DFT results

(001)-oriented ferroelectric BaTiO3 film (P4mm) sandwiched between short-circuited ruthenium-terminated RuAl(001) electrodes, 17 cation layers, BaO-terminated, CsCl-type RuAl strained to match the film, abrupt interfaces, single domain | PBEsol with a finer k-mesh on r²SCAN+rVV10 geometries (remark: the same calculation in HSE06 missed its lab check; the electrode is strained by up to 5.9%; carriers spilled into the film in r2SCAN+rVV10, so barriers and fields reflect a pinned band edge, not the interface) | n-type SBH (polarization away from the interface) 0.05 eV | electron Schottky barrier height with polarization pointing toward the interface -0.12 eV | EF − EV at the interface that the polarisation points away from 1.77 eV | hole barrier height for polarization directed toward the interface 1.94 eV
orthorhombic (Pca2_1) Hf0.5Zr0.5O2(001) ferroelectric capacitor with Mo(110) electrodes at zero bias, 8 cation planes thick, ordered alloy, bcc Mo strained to fit the film, abrupt single-domain model, polarization counted from cubic fluorite, with 1/6 O removed for each outermost cation at its top interface, polarized toward the top interface | HSE06 band edges on the r²SCAN+rVV10 line-up (remark: this method missed its lab check) | n-type SBH (polarization away from the interface) 2.07 eV | electron Schottky barrier height with polarization pointing toward the interface 1.93 eV | EF − EV at the interface that the polarisation points away from 3.70 eV | hole barrier height for polarization directed toward the interface 3.84 eV
a shorted capacitor of wurtzite AlN (0001) between Ag(110) electrodes, 8 cation planes thick, fcc Ag strained to fit the film, abrupt single-domain model | RPBE on r²SCAN+rVV10 geometries (remark: the same calculation in HSE06 missed its lab check; the electrode is strained by up to 7.0%; an electrode reconstructed) | n-type SBH (polarization away from the interface) 3.48 eV | electron Schottky barrier height with polarization pointing toward the interface 2.17 eV | EF − EV at the interface that the polarisation points away from 0.82 eV | hole barrier height for polarization directed toward the interface 2.13 eV
(001)-oriented ferroelectric BaTiO3 film (P4mm) sandwiched between short-circuited nickel-terminated NiAl(001) electrodes, 17 cation layers, TiO2-terminated, CsCl-type NiAl strained to match the film, abrupt interfaces, single domain | LDA on r²SCAN+rVV10 geometries (remark: the same calculation in HSE06 missed its lab check; carriers spilled into the film in r2SCAN+rVV10, so barriers and fields reflect a pinned band edge, not the interface) | n-type SBH (polarization away from the interface) 0.03 eV | electron Schottky barrier height with polarization pointing toward the interface -0.27 eV | EF − EV at the interface that the polarisation points away from 1.73 eV | hole barrier height for polarization directed toward the interface 2.03 eV
wurtzite Al0.67Sc0.33N(0001) capacitor with short-circuited Pt(111) electrodes, tFE = 10 cation layers, ordered alloy (minority-cation zigzag chains), Pt (fcc) strained to the FE, abrupt interfaces, single domain | r²SCAN+rVV10 (remark: the same calculation in HSE06 missed its lab check) | n-type SBH (polarization away from the interface) 1.88 eV | electron Schottky barrier height with polarization pointing toward the interface 2.20 eV | EF − EV at the interface that the polarisation points away from 1.45 eV | hole barrier height for polarization directed toward the interface 1.13 eV
(0001)-oriented wurtzite-type GaN between Ru(0001) electrodes at zero bias, 8 cation planes thick, hcp Ru strained to fit the film, abrupt single-domain model | HSE06 band edges on the r²SCAN+rVV10 line-up (remark: this method missed its lab check; in GaN, electron barriers came out too high and hole barriers too low) | n-type SBH (polarization away from the interface) 1.36 eV | electron Schottky barrier height with polarization pointing toward the interface 1.91 eV | EF − EV at the interface that the polarisation points away from 1.88 eV | hole barrier height for polarization directed toward the interface 1.33 eV
a shorted capacitor of tetragonal (P4mm) BaTiO3 (001) between SrO-ended SrIrO3(001) electrodes, 17 cation planes thick, ending in TiO2, cubic perovskite SrIrO3 strained to fit the film, abrupt single-domain model | r²SCAN+rVV10 (remark: the same calculation in HSE06 missed its lab check) | n-type SBH (polarization away from the interface) 1.09 eV | electron Schottky barrier height with polarization pointing toward the interface 0.46 eV | EF − EV at the interface that the polarisation points away from 1.12 eV | hole barrier height for polarization directed toward the interface 1.75 eV
orthorhombic (Pca2_1) Hf0.5Zr0.5O2(001) ferroelectric capacitor with Al(110) electrodes at zero bias, idealized single-domain stack with sharp interfaces, ordered alloy film of 8 cation planes, its in-plane lattice imposed on cubic close-packed Al, polarization taken as the change from cubic fluorite | HSE06 band edges on the r²SCAN+rVV10 line-up (remark: this method missed its lab check; the electrode is strained by up to 6.9%; an electrode reconstructed) | n-type SBH (polarization away from the interface) 1.43 eV | electron Schottky barrier height with polarization pointing toward the interface 1.73 eV | EF − EV at the interface that the polarisation points away from 4.35 eV | hole barrier height for polarization directed toward the interface 4.05 eV
short-circuited capacitor of tetragonal P42/nmc HfO2(100) with Ti-terminated TiN(111) electrodes, 8 cation planes thick, clamped to the polar phase's lattice, pseudocubic indices, fourfold axis in the plane along the polar phase's long axis, rock-salt TiN strained to fit the film, abrupt single-domain model | HSE06 band edges on the r²SCAN+rVV10 line-up (remark: this method missed its lab check) | mean electron SBH of the two contacts 1.20 eV | hole barrier height averaged over both interfaces 5.04 eV
wurtzite AlN(0001) capacitor with short-circuited Pd(111) electrodes, 8 cation layers thick, fcc Pd strained to match the film, abrupt interfaces, single domain | PBEsol in Quantum ESPRESSO on r²SCAN+rVV10 geometries (remark: the same calculation in HSE06 missed its lab check) | n-type SBH (polarization away from the interface) 3.08 eV | electron Schottky barrier height with polarization pointing toward the interface 2.73 eV | EF − EV at the interface that the polarisation points away from 1.11 eV | hole barrier height for polarization directed toward the interface 1.47 eV
shorted thin-film capacitor of wurtzite-structured AlN(0001) with C-terminated TiC(111) as top and bottom electrodes, sharp-interface monodomain model, 8 cation planes, TiC (NaCl prototype, Fm-3m) strained to the film's in-plane cell | self-consistent HSE06 on r²SCAN+rVV10 geometries (remark: the same calculation in HSE06 missed its lab check; a hybrid is unreliable in the metal) | n-type SBH (polarization away from the interface) 1.63 eV | electron Schottky barrier height with polarization pointing toward the interface 4.56 eV | EF − EV at the interface that the polarisation points away from 4.10 eV | hole barrier height for polarization directed toward the interface 1.18 eV
Au(001)/P4mm-KNbO3(001)/Au(001) junction in short circuit, 17 cation planes thick, ending in KO, fcc Au strained to fit the film, abrupt single-domain model | PBEsol with a finer k-mesh on r²SCAN+rVV10 geometries (remark: the same calculation in HSE06 missed its lab check; a band edge is near the Fermi level in r2SCAN+rVV10, so carriers may spill into the film) | n-type SBH (polarization away from the interface) 1.42 eV | electron Schottky barrier height with polarization pointing toward the interface 1.11 eV | EF − EV at the interface that the polarisation points away from 0.13 eV | hole barrier height for polarization directed toward the interface 0.43 eV